Simulation summary

NbC (Fm-3m, cubic), indium substituting for carbon, rich limits set by the pure elements or spontaneous vacancies, ignoring other compounds | r²SCAN (remark: not checked against measurements) | defect formation energy of dissolved In, Nb-rich chemical potentials, bulk In reference: 6.99 eV | defect formation energy of dissolved In, C-rich chemical potentials, bulk In reference: 7.06 eV
the gas-phase protolysis HfF4 + CH3C(O)OH → Hf(CH3C(O)O)F3 + HF | CCSD(T)//ωB97X-D3(BJ) (remark: the same calculation in ωB97M-V missed its lab check on activation energies; the saddle lies below the separated products; its basis overbinds saddles with such heavy atoms, so the barrier is probably too low) | ΔH‡ (298 K, singlet path, vs. separated reactants): -33.1 kJ mol⁻¹
m-phase ZrO2(010) film between TiN(001) contacts with 5.5 added oxygen atoms per square nanometer, N atom (bonded to 1 N at 1.36 Å and 3 Ti at 2.03 to 2.04 Å; bonded to the added N; in the electrode's outer plane) at N on O's site (0.7 Å outside the electrode's outer plane) in a stack | r2SCAN ΔSCF (remark: atoms' shifts narrowly missed their lab check; one small model of the interface; includes a wider rearrangement of the stack; atoms move off their sites) | N 1s BE (vs. EF, calibrated to one measured line): 397.29 eV | N 1s XPS chemical shift from the mean line of the electrode interior in the defect-free stack: 0.11 eV
InGaZnO4 (amorphous, quench rate = 3 K/ps), O atom (bonded to 1 In, 1 Ga and 1 Zn; to 1 In, 1 Ga and 2 Zn without the defect; 1.95 Å from the defect) at interstitial H (charge +1; as a hydroxyl; nearest metals Ga at 2.4 Å, Zn at 2.5 Å, In at 2.9 Å, Zn at 3.0 Å and Ga at 3.3 Å) | HSE06 on r2SCAN geometries (remark: such values missed their lab check; a learned potential made the glass; the sign means little, as η is near 1) | ¹⁷O QCC (C_Q): 2.94 MHz
TaAs (I41md, tetragonal), freestanding 1.17 nm (001) film, 8 atomic layers, unlike faces with the top one Ta-terminated, with 8.4 H atoms/nm² adsorbed in an ordered layer on the top face, 300 K, current along the less conductive in-plane <100> axis | r²SCAN (remark: not checked against measurements) | conductance per unit width in the ballistic limit: 4.26 G₀/nm | specific ballistic conductance Gb/A: 0.281 ×10¹⁵ S/m² | ratio of ballistic conductance per cross-sectional area to that of the bulk: 6.89 | σ/σ_bulk (same constant τ): 3.72
Ga monomer on Ir(111) | transition-state theory on PBEsol with r2SCAN+rVV10's prefactor (remark: the same calculation in r2SCAN+rVV10 missed its lab check on barriers; only a scale, as the barrier is under 3 kT) | adatom hop rate per path along the easy diffusion direction at 400 °C: 2.1e+11 s⁻¹
the reaction CH3CH2CH2* → CH3CHCH2* + H* on Al-terminated D023-ZrAl3(110) | rev-vdW-DF2 (remark: not checked against measurements) | reaction energy E_rxn, non-interacting separate adsorbates: 0.10 eV
MoI4(ads) → MoI3(ads) + I(ads) on Mo3Si(110) (Si termination, H precoverage 14.8 nm⁻²), 1.35 nm² cell | harmonic transition-state theory on RPBE//rev-vdW-DF2 (remark: the layer rearranges into a higher form than its reference, and a lower one may exist; an adsorbed state may be short-lived; may be too fast, as any rise to the separated fragments isn't counted) | log10 kf(200 °C) in s⁻¹: 7.0 | log10 kf(300 °C) in s⁻¹: 8.0 | log10 kf(400 °C) in s⁻¹: 8.8
h-BN (P63/mmc), B on N's site next to C on N's site, at the measured lattice, charge 0, spin 1/2, about C1 symmetry, nucleus: B with 3 B at 1.59 to 1.76 Å and 1 C at 1.87 Å, part of the defect and with the most spin | HSE (remark: in a test radical the isotropic part was over 25% off the all-electron value) | isotropic component of the boron-11 hyperfine interaction: 15.4 MHz | dipolar hyperfine coupling T of ¹¹B (A∥ = a_iso + 2T): 27.1 MHz
amorphous InZnO_x (In/Zn = 1/2), O atom (bonded to 2 In and 2 Zn at 1.92 to 2.23 Å), defect-free, quenched sample 4 | r2SCAN with semicore states (remark: such values missed their lab check; a learned potential made the glass) | ¹⁷O QCC (C_Q): -1.66 MHz
amorphous In-Zn oxide (In:Zn = 1:3), O atom (neighbours Zn at 1.92 Å (which has 4 O), Zn at 1.93 Å (4 O), Zn at 1.97 Å (4 O), Zn at 1.97 Å (3 O); 2.5 Å from the defect) at an O vacancy with one H 2.4 Å away (charge -1; as H on metal; the missing O was bonded to 1 In and 3 Zn; the metals nearest to the vacant site are In at 1.7 Å, Zn at 1.8 Å, Zn at 2.0 Å, Zn at 2.3 Å and In at 3.3 Å) | r²SCAN (remark: not checked against measurements; a learned potential made the glass; it may ionize in a larger cell; metals trap two of the electrons, and in HSE06 such forms are almost never as stable as charge +1; without the cell's charged background, about 0.2 eV higher per unit of positive charge; with the core hole its sign may differ) | initial-state ΔBE(O 1s) vs. the O mean in the defect-free film: -0.51 eV | defect-induced initial-state shift in the O 1s binding energy of the same atom: -0.68 eV
BAs (F-43m, cubic), under a constant hydrostatic tension of 2 GPa, in tension along [100], other stresses relaxed, stress and strain counted from the hydrostatic state | GGA-PBEsol | σ_true at 30% tensile strain: 48.1 GPa | σ_true at 32.5% tensile strain: 48.0 GPa | σ_true at 35% tensile strain: 47.4 GPa | σ_true at 37.5% tensile strain: 45.9 GPa